Computed values

AlCs₂GaH₄ [Amm2] by r2SCAN meta-GGA -> net magnetic moment μ 0.00 μB/atom
Ag5Cu3S4 [C2/m] by r2SCANh -> net magnetic moment μ 0.00 μB/atom
Cl₄CsMo [C2/m] by r2SCAN+U+rVV10 -> net magnetic moment μ 0.00 μB/atom
SmAl2Sn2 [P-3m1] by r2SCAN meta-GGA (remark: 4f moments left out) -> net magnetic moment μ 0.00 μB/atom